r2SCAN run on triclinic Cu3Nb2O8 (P-1) finished: formation energy = -1.82 eV per atom